Simulation summary

## La2 Ni1 S6 Sn1 (space group Pmc21)
r2SCAN+rVV10 results
maximum local magnetic moment: 0.97 μ_B
μ_0M_s: 0.00 T
unsigned degree of spin polarisation at E_F: 0.00 %

## In3 P2 (space group Cmc21)
r2SCAN+rVV10 results
enthalpy of formation: -0.27 eV/atom